Calculated properties

## Fe₂Mo₃O₁₂ [Pbcn, no. 60]
r2SCAN+U results
crystallographic density Dx: 3.49 g cm⁻³

## CsThSnP₃ [Cmcm, no. 63]
r2SCAN meta-GGA results
crystallographic density Dx: 4.90 g cm⁻³
decomposition energy ΔEd (compound minus competing phases): 124 meV/atom
atomisation energy per atom: 4.12 eV atom⁻¹

## RbB₄CN₃ [Pmma, no. 51]
r2SCAN meta-GGA results
crystallographic density Dx: 2.37 g cm⁻³
decomposition energy ΔEd (compound minus competing phases): -8 meV/atom
atomisation energy per atom: 6.28 eV atom⁻¹

## Cd₄Ta₂O₉ [P-3c1, no. 165]
r2SCAN meta-GGA results
crystallographic density Dx: 8.13 g cm⁻³
decomposition energy ΔEd (compound minus competing phases): 8 meV/atom
atomisation energy per atom: 5.21 eV atom⁻¹

## MgAlBO₄ [P1, no. 1]
r2SCAN meta-GGA results
crystallographic density Dx: 3.47 g cm⁻³
decomposition energy ΔEd (compound minus competing phases): 16 meV/atom
atomisation energy per atom: 6.28 eV atom⁻¹
measured: MgAlBO4 (sinhalite, Pnma): density 3.48 g/cm³ (single crystal, natural gem, some iron)

## AlB2-type ScB₂ [P6/mmm, no. 191]
r2SCAN meta-GGA results
crystallographic density Dx: 3.67 g cm⁻³
atomisation energy per atom: 6.37 eV atom⁻¹
density of states at the Fermi level: 0.283 per eV per atom
measured: density 3.67 g/cm³ (AlB2 type, 298 K)

## MoSb11As12Te36 [Pm]
r2SCAN+rVV10 results
crystallographic density Dx: 6.15 g cm⁻³
decomposition energy ΔEd (compound minus competing phases): 29 meV/atom
atomisation energy per atom: 2.78 eV atom⁻¹
density of states at the Fermi level: 0.00 per eV per atom

## CaMg₃Ni₂H₈ [P2₁, no. 4]
r2SCAN meta-GGA results
crystallographic density Dx: 2.78 g cm⁻³
atomisation energy per atom: 2.89 eV atom⁻¹

## Ba₅Hf₂S₁₁ [P-1, no. 2]
r2SCAN meta-GGA results
crystallographic density Dx: 4.63 g cm⁻³
decomposition energy ΔEd (compound minus competing phases): 34 meV/atom
atomisation energy per atom: 5.07 eV atom⁻¹
density of states at the Fermi level: 0.03 per eV per atom

## Ag₃Zn [Pm-3m, no. 221]
r2SCAN meta-GGA results
crystallographic density Dx: 9.81 g cm⁻³
atomisation energy per atom: 2.53 eV atom⁻¹
density of states at the Fermi level: 0.262 per eV per atom

## AgPd3S4 [P2/m]
r2SCAN meta-GGA results
crystallographic density Dx: 6.31 g cm⁻³
atomisation energy per atom: 3.73 eV atom⁻¹
density of states at the Fermi level: 0.284 per eV per atom

## Pa₂CuAu₃ [Fmmm, no. 69]
r2SCAN meta-GGA results
crystallographic density Dx: 15.38 g cm⁻³
decomposition energy ΔEd (compound minus competing phases): 12 meV/atom
atomisation energy per atom: 4.95 eV atom⁻¹
density of states at the Fermi level: 0.38 per eV per atom

## WO₂ [R3m, no. 160]
r2SCAN+D4 results
crystallographic density Dx: 10.40 g cm⁻³
measured: WO2 (MoO2 type, monoclinic, P21/c): density 10.82 g/cm³ (X-ray)

## Li2Ca6NiCu3As6 [P-62m]
BEEF-vdW results
crystallographic density Dx: 4.23 g cm⁻³
decomposition energy ΔEd (compound minus competing phases): 37 meV/atom
density of states at the Fermi level: 0.23 per eV per atom

## Hf₃Tl₂C₂ [P-3m1, no. 164]
r2SCAN meta-GGA results
crystallographic density Dx: 12.97 g cm⁻³
atomisation energy per atom: 6.18 eV atom⁻¹
density of states at the Fermi level: 0.308 per eV per atom

## Li₇AsO₂ [Fd-3m, no. 227]
r2SCAN meta-GGA results
crystallographic density Dx: 2.38 g cm⁻³
decomposition energy ΔEd (compound minus competing phases): 137 meV/atom
atomisation energy per atom: 3.34 eV atom⁻¹

## Zn₃TaN₄ [Pmn2₁, no. 31]
r2SCAN meta-GGA results
crystallographic density Dx: 7.27 g cm⁻³
decomposition energy ΔEd (compound minus competing phases): 141 meV/atom
atomisation energy per atom: 4.32 eV atom⁻¹
density of states at the Fermi level: 0.43 per eV per atom

## Fe₃Zn [P4₂/mcm, no. 132]
r2SCAN meta-GGA results
crystallographic density Dx: 7.97 g cm⁻³
decomposition energy ΔEd (compound minus competing phases): 20 meV/atom
atomisation energy per atom: 3.86 eV atom⁻¹
density of states at the Fermi level: 0.51 per eV per atom

## W₃₅C₃₆ [Cm, no. 8]
r2SCAN meta-GGA results
crystallographic density Dx: 15.24 g cm⁻³
decomposition energy ΔEd (compound minus competing phases): 121 meV/atom
atomisation energy per atom: 7.84 eV atom⁻¹
density of states at the Fermi level: 0.16 per eV per atom

## Ca5Lu2O8 [Immm]
r2SCAN meta-GGA results
crystallographic density Dx: 5.24 g cm⁻³
decomposition energy ΔEd (compound minus competing phases): 76 meV/atom
atomisation energy per atom: 6.14 eV atom⁻¹

## Ba8Y4Cu12O25 [Cmmm]
r2SCAN meta-GGA results
crystallographic density Dx: 6.20 g cm⁻³
decomposition energy ΔEd (compound minus competing phases): 2 meV/atom
atomisation energy per atom: 5.18 eV atom⁻¹
density of states at the Fermi level: 0.19 per eV per atom

## InGa₃Se₅ [P1, no. 1]
r2SCAN+rVV10 results
crystallographic density Dx: 4.98 g cm⁻³
decomposition energy ΔEd (compound minus competing phases): 36 meV/atom
atomisation energy per atom: 3.46 eV atom⁻¹

## B2O3 [P-6]
r2SCAN meta-GGA results
crystallographic density Dx: 1.47 g cm⁻³
decomposition energy ΔEd (compound minus competing phases): 46 meV/atom
atomisation energy per atom: 6.68 eV atom⁻¹
measured: B2O3 (amorphous): density 1.85 g/cm³ (glass); B2O3 (phase not stated): cohesive energy 6.467 eV per atom (heats of formation)

## Ti₂IrPd₂ [I4/mmm, no. 139]
r2SCAN meta-GGA results
crystallographic density Dx: 11.04 g cm⁻³
decomposition energy ΔEd (compound minus competing phases): 24 meV/atom
atomisation energy per atom: 5.67 eV atom⁻¹
density of states at the Fermi level: 0.59 per eV per atom

## Mg₂ZnBN₃ [P6₃/mmc, no. 194]
r2SCAN meta-GGA results
crystallographic density Dx: 3.28 g cm⁻³
decomposition energy ΔEd (compound minus competing phases): 6 meV/atom
atomisation energy per atom: 4.50 eV atom⁻¹

## Sc₄AsSe₃ [I4/mmm, no. 139]
r2SCAN+rVV10 results
crystallographic density Dx: 5.05 g cm⁻³
decomposition energy ΔEd (compound minus competing phases): 11 meV/atom
atomisation energy per atom: 5.32 eV atom⁻¹
density of states at the Fermi level: 0.45 per eV per atom

## TlScSe₂ [R-3m, no. 166]
r2SCAN+rVV10 results
crystallographic density Dx: 6.58 g cm⁻³
decomposition energy ΔEd (compound minus competing phases): -45 meV/atom
atomisation energy per atom: 4.44 eV atom⁻¹

## InNbMo₂O₆ [P-1, no. 2]
r2SCAN meta-GGA results
crystallographic density Dx: 5.47 g cm⁻³
decomposition energy ΔEd (compound minus competing phases): 203 meV/atom
atomisation energy per atom: 5.65 eV atom⁻¹
density of states at the Fermi level: 0.21 per eV per atom

## Lu₂Hf₃N₆ [C2/m, no. 12]
r2SCAN meta-GGA results
crystallographic density Dx: 11.02 g cm⁻³
decomposition energy ΔEd (compound minus competing phases): 22 meV/atom
atomisation energy per atom: 7.06 eV atom⁻¹

## Ca3HfSnO7 [Pmc21]
r2SCAN meta-GGA results
crystallographic density Dx: 5.56 g cm⁻³
decomposition energy ΔEd (compound minus competing phases): 31 meV/atom
atomisation energy per atom: 6.07 eV atom⁻¹

## ScRh₂In [Fm-3m, no. 225]
r2SCAN meta-GGA results
crystallographic density Dx: 9.30 g cm⁻³
decomposition energy ΔEd (compound minus competing phases): -45 meV/atom
atomisation energy per atom: 5.25 eV atom⁻¹
density of states at the Fermi level: 0.16 per eV per atom

## TaPt₅Si [P4/mmm, no. 123]
r2SCAN meta-GGA results
crystallographic density Dx: 18.09 g cm⁻³
decomposition energy ΔEd (compound minus competing phases): 29 meV/atom
atomisation energy per atom: 6.60 eV atom⁻¹
density of states at the Fermi level: 0.61 per eV per atom